Simulation summary

Within GGA-PBE, a neutral Nb interstitial in Nb5Si3 [P63/mcm] (32-atom cell, Si-rich) is found to have a formation enthalpy of 3.71 eV. Within GGA-PBEsol, the neutral point defect Vac_Ge in GeSiO4 [Cmmm] (in-plane biaxial strain of +1.6%, (001)-oriented ({001} in the tetragonal setting), supercell size 24 atoms, elemental reference states) (remark: doubtful: it includes the strain energy of another functional's geometry) is found to have a formation enthalpy of 10.78 eV. Within GGA-PBE, the neutral point defect H_i in VGe3 [Pm-3n] (32-atom host supercell, Ge-rich regime) (remark: doubtful: it includes the strain energy of another functional's geometry) is found to have a formation enthalpy of 0.90 eV. Within GGA-PBEsol, the neutral point defect Vac_Cl in NaCl-type AgCl (32-atom host supercell, Ag-rich regime) is found to have a formation enthalpy of 0.64 eV. Within r²SCAN, the neutral point defect Sn_Si in Sn2SiGeC4 [P-4m2] (relative to the pure elements, supercell of 32 atoms) (remark: doubtful: it includes the strain energy of another functional's geometry) is found to have a formation enthalpy of 2.02 eV. A neutral Li-on-In antisite in Li2AgIn [F-43m] (32-atom cell, from the pure elements) was studied in r²SCAN, where its formation enthalpy equals 0.87 eV. The neutral point defect Vac_Hg (site 1 of 2) in CdHg2Se3 [P3m1] (relative to the pure elements, supercell of 24 atoms) was studied in SevenNet-l3i5 (machine-learned potential), where its formation enthalpy equals 1.42 eV. Within r²SCAN, the neutral point defect Ag_Nb (site 1 of 2) in Nb3Ag [P2/m] (32-atom host supercell, Nb-rich regime) is found to have a formation enthalpy of 0.27 eV.